{"formula": "the reaction CH3F* → CH3* + F* on Si-terminated MnP-type RhSi(011) (axes b < a < c)", "xc": "RPBE//rev-vdW-DF2", "remark": "not checked against measurements", "energy of reaction with all species adsorbed separately [eV]": -2.58}
{"formula": "TiN(111) surface with a full O monolayer at bulk-continuation N sites, one in three O present as O-H", "case": "reaction O-H* + MoOF4 → O-MoOF3* + HF, 0.93 nm² supercell", "xc": "rev-vdW-DF2//r2SCAN+rVV10", "remark": "not checked against measurements", "ΔE, separated reactants → adsorbed products [eV]": -0.97, "reaction energy to the fully separated products, referenced to the separated reactants [eV]": -0.47, "product desorption energy [eV]": 0.50}
{"formula": "dissociation of adsorbed MoOCl₂ into adsorbed MoCl₂ and O on Mo(110)", "xc": "optB88-vdW//rev-vdW-DF2", "remark": "this method puts whole depositions too far uphill", "energy of reaction with all species adsorbed separately [eV]": -0.75}
{"formula": "amorphous SiO2 with 4.1 OH per nm², carrying the product of Ru(chd)(CO)3 → Ru(chd)(CO)2* + CO", "case": "reaction Ru(chd)(CO)2* + H2 → Ru(chd)(CO)2(H2) (which leaves the surface), 1.45 nm² supercell", "xc": "optB88-vdW//r2SCAN+rVV10", "remark": "not checked against measurements; one patch of a glass that a learned potential made; the precursor's own reaction is doubtful; the slab has a lower form", "ΔE, separated reactants → adsorbed products [eV]": -0.28, "reaction energy to the fully separated products, referenced to the separated reactants [eV]": 0.58, "product desorption energy [eV]": 0.87}
{"formula": "*CH₂CC(O)CHCCC + *O → *CHCC(O)CHCCC + *OH on Ir(211)", "xc": "rev-vdW-DF2", "remark": "not checked against measurements", "energy of reaction with all species adsorbed separately [eV]": 0.07}
{"formula": "Si(111), with one H on each top Si atom", "case": "etch step (*Si)SiH2(OH) + H(g) → *Si• + SiH3(OH)(g) (H• breaking the last Si-Si back bond), 1.15 nm² cell", "xc": "RPBE//r2SCAN+rVV10", "remark": "not checked against measurements", "E_rxn (non-interacting products minus non-interacting reactants) [eV]": -1.32}
{"formula": "hydrogenated amorphous silicon carbonitride (SiCN:H) with 39% H (modelled as Si36N22C28H54)", "case": "reaction Si-H + H2O → Si-OH + H2 of one molecule with one Si-H bond, at one 1.5 Å bond picked as typical, with the attacked Si bonded to 1 H, 1 N and 2 C, and the leaving H to 1 Si", "xc": "r2SCAN+rVV10", "remark": "this method missed its lab check on reaction energies; the glass is a bond-switching model", "energy of reaction (referenced to the free gas and pristine glass, with the byproduct desorbed to the gas phase, negative when favorable) [eV]": -1.11}
{"formula": "SiHOC(CH₃)(CHC(CH₃)(O))* → SiH* + acac* on Co(0001)", "case": "acac: acetylacetonate", "xc": "optB88-vdW//rev-vdW-DF2", "remark": "not checked against measurements", "energy of reaction with all species adsorbed separately [eV]": 0.19}
{"formula": "reaction Al(EtCp)(CH3)2* → Al(CH3)2* + (EtCp)* on Al-terminated RuAl(100)", "xc": "rev-vdW-DF2", "remark": "this method puts whole depositions too far uphill", "energy of reaction with all species adsorbed separately [eV]": 0.19}
{"formula": "breakdown of Ru(C₂H₄)F₄ already adsorbed on ruthenium (0001) into RuF₄* and C₂H₄*", "xc": "r2SCAN+rVV10//rev-vdW-DF2", "remark": "this method puts whole depositions too far uphill", "energy of reaction with all species adsorbed separately [eV]": -0.29}
{"formula": "W(110) (clean surface)", "case": "reaction MoCp2H2 → MoH(C5H5)2* + H* (MoCp2H2 = bis(cyclopentadienyl)dihydridomolybdenum) at a full inhibitor layer of aniline (bound by aniline → C6H6N* + ½ H2; 2.0 per nm²), 1.48 nm² supercell", "xc": "rev-vdW-DF2//r2SCAN+rVV10", "remark": "not checked against measurements; a spectator ligand has slipped on or left its metal", "ΔE, separated reactants → adsorbed products [eV]": -1.25}
{"formula": "clean Al0.25Ga0.75N(10-10)", "case": "reaction NH3(g) → NH2* + H* (dissociative adsorption; NH2 goes to the Ga atom and H to the N atom) at two bonded surface atoms (bare Ga and bare N), 1.29 nm² cell", "xc": "ωB97M-V//r2SCAN+rVV10", "remark": "not checked against measurements; one random arrangement of the alloy", "E_rxn (product vs. separated reactants) [eV]": -2.19}
{"formula": "β-Si3N4(0001) with 6.0 NH2 and 6.0 NH per nm²", "case": "etch step (*N)2(*NH)SiF + CHF3(g) → (*N)2SiF2 + *NH(CHF2) (CHF3 breaking the Si-N back bond (to *NH)), 1.50 nm² cell", "xc": "rev-vdW-DF2//r2SCAN+rVV10", "remark": "not checked against measurements; other bonds change too", "ΔE_rxn (separated reactants → product, most favourable site found) [eV]": 2.18}
{"formula": "the reaction H2O* → OH* + H* on Si-terminated tetragonal MoSi2(112)", "xc": "RPBE//rev-vdW-DF2", "remark": "not checked against measurements", "energy of reaction with all species adsorbed separately [eV]": -1.43}
{"formula": "glassy Ta₂O₅", "case": "reaction Ta-O + H2O → Ta-OH + H-O of one molecule with one Ta-O bond, at a typical Ta–O–Ta linkage of 141°, breaking bond 1.81 Å, target Ta bonded to 5 O, leaving O to 2 Ta", "xc": "PBE0-D3(BJ) on r2SCAN+rVV10 geometries", "remark": "the same calculation in r2SCAN+rVV10 missed its lab check on reaction energies; a learned potential made the glass; the search is unsure in glasses with a metal; the attacked bond doesn't fully break", "reaction energy relative to the gas-phase molecule and the pristine glass (negative = exothermic) [eV]": 0.08}
{"formula": "the reaction Ta(N(CH3)2)5* → Ta(N(CH3)2)4* + N(CH3)2* on N-terminated ε-TaN(10-11)", "xc": "optB88-vdW//rev-vdW-DF2", "remark": "this method puts whole depositions too far uphill", "energy of reaction with all species adsorbed separately [eV]": -2.54}
{"formula": "Rh(111) with 1.0 F per nm² on its terrace", "case": "etch step *RhF + *F → RhF2(g) (the Rh is an adatom, and takes F from the terrace), 0.99 nm² cell", "xc": "RPBE//r2SCAN+rVV10", "remark": "not checked against measurements; its electronic state is in doubt; r2SCAN+rVV10's magnetism here may be an artefact; the open-shell product is less sure", "E_rxn to the isolated products [eV]": 1.96, "desorption energy (E_des) of the gas-phase product [eV]": 2.10}
{"formula": "Si(001)-(2×1)-H surface, one Sb atom located just below the surface reaction site", "case": "reaction H* + H* → H2(g) (recombinative desorption) at neighbouring atoms of two dimers in one row (Si-H and Si-H), 2.36 nm² surface cell", "xc": "rev-vdW-DF2//r2SCAN+rVV10", "remark": "not checked against measurements; its electronic state is in doubt", "energy of reaction to the separated products [eV]": 1.12, "ΔE_rxn (adsorbed products, before desorption) [eV]": 1.08, "E_des of the gaseous product [eV]": 0.04}
{"formula": "the reaction RhH(CO)2* → Rh(CO)2* + H* on Al/Rh-terminated RhAl(110)", "xc": "r2SCAN+rVV10//rev-vdW-DF2", "remark": "this method puts whole depositions too far uphill", "energy of reaction with all species adsorbed separately [eV]": -0.51}
{"formula": "Al(CH₃CH(CH₃)O)(C₂H₅)* → Al(C₂H₅)* + CH₃CH(CH₃)O* on the Al-terminated Al₃Ti(110) surface", "xc": "RPBE//rev-vdW-DF2", "remark": "this method puts whole depositions too far uphill", "energy of reaction with all species adsorbed separately [eV]": 0.27}
{"formula": "reaction SiH₃F(a) → SiH₃(a) + F(a) on PtSi(011), Si termination, b < a < c axis convention", "xc": "r2SCAN+rVV10//rev-vdW-DF2", "remark": "not checked against measurements", "energy of reaction with all species adsorbed separately [eV]": -1.65}
{"formula": "dissociation of adsorbed CH₂C to adsorbed CH₂ and C on the Ru/Si termination of CsCl-type RuSi(110)", "xc": "rev-vdW-DF2", "remark": "not checked against measurements", "energy of reaction with all species adsorbed separately [eV]": 1.28}
{"formula": "*N₂H₄ + *Cl → *NH₂NH + *HCl over Mo/N-terminated β-phase Mo₂N(001)", "xc": "rev-vdW-DF2", "remark": "not checked against measurements", "energy of reaction with all species adsorbed separately [eV]": 1.34}
{"formula": "amorphous HfO₂ with 6.7 OH/nm²", "case": "reaction O-H* + SiMe3Cl → O-SiMe3* + HCl (SiMe3Cl = chlorotrimethylsilane), 1.19 nm² supercell", "xc": "rev-vdW-DF2//r2SCAN+rVV10", "remark": "not checked against measurements; one patch of a glass that a learned potential made", "reaction energy to the fully separated products, referenced to the separated reactants [eV]": -0.10}